Simulation summary

crystal  system  functional  remark  initial-state Ga 1s binding-energy shift (relative to its element's mean in the defect-free film) [eV]  initial-state Ga 1s binding-energy shift (relative to the same atom without the defect) [eV]
amorphous ternary oxide containing indium and gallium in a mole ratio of 1 to 5  Ga atom (bonded to 4 O; to 5 O without the defect; 2.28 Å from the defect) at interstitial H (charge +1; as a hydroxyl; nearest metals Ga at 2.3 Å, Ga at 2.6 Å, Ga at 2.8 Å, Ga at 2.8 Å and Ga at 2.8 Å)  DFT-r2SCAN  not checked against measurements; a learned potential made the glass; without the cell's charged background, about 0.2 eV higher per unit of positive charge; with the core hole its sign may differ  0.36  0.28
amorphous ternary oxide containing gallium and zinc in a mole ratio of 5 to 1  Ga atom (bonded to 5 O; 3.72 Å from the defect) at interstitial H (charge -1; as H on metal; nearest metals Ga at 1.7 Å, Ga at 1.9 Å, Ga at 2.7 Å, Ga at 3.3 Å and Ga at 3.4 Å)  DFT-r2SCAN  not checked against measurements; a learned potential made the glass; usually not the lowest form at this charge; without the cell's charged background, about 0.2 eV higher per unit of positive charge; with the core hole its sign may differ  -0.21  0.02
amorphous ternary oxide containing gallium and zinc in a mole ratio of 2 to 1  Ga atom (neighbours O at 1.86, 1.90, 1.95 and 2.27 Å; H at 1.55 Å; nearest metal Ga at 2.86 Å; 1.55 Å from the defect) at an O vacancy holding one H (charge +1; as H on metal; the missing O was bonded to 2 Ga and 1 Zn; nearest metals Ga at 1.7 Å, Zn at 3.0 Å, Ga at 3.0 Å, Ga at 3.2 Å and Ga at 3.5 Å)  DFT-r2SCAN  not checked against measurements; a learned potential made the glass; includes a lasting rearrangement of the glass; without the cell's charged background, about 0.2 eV higher per unit of positive charge; with the core hole its sign may differ  -0.18  -0.23
amorphous ternary oxide containing indium and gallium in a mole ratio of 1 to 2  Ga atom (bonded to 4 O; 3.50 Å from the defect) (the lower in shift of 2 such) at an O vacancy holding two H (charge +2; as one H on metal and a hydroxyl; the missing O was bonded to 2 In and 1 Ga; nearest metals Ga at 1.9 Å, In at 2.7 Å, Ga at 3.0 Å, Ga at 3.2 Å and In at 3.4 Å)  DFT-r2SCAN  not checked against measurements; a learned potential made the glass; without the cell's charged background, about 0.2 eV higher per unit of positive charge; with the core hole its sign may differ  -0.25  0.20
a-InGaZnO4 (cooling rate 270 K/ps)  Ga atom (bonded to 4 O; 3.51 Å from the defect) at an O vacancy with one H 2.3 Å away (charge -1; as H on metal; the missing O was bonded to 2 In and 2 Zn; the metals nearest to the vacant site are Zn at 1.6 Å, In at 1.8 Å, Zn at 1.9 Å, In at 2.3 Å and Ga at 3.4 Å)  DFT-r2SCAN  not checked against measurements; a learned potential made the glass; it may ionize in a larger cell; metals trap two of the electrons, and in HSE06 such forms are almost never as stable as charge +1; without the cell's charged background, about 0.2 eV higher per unit of positive charge; with the core hole its sign may differ  -0.16  -0.02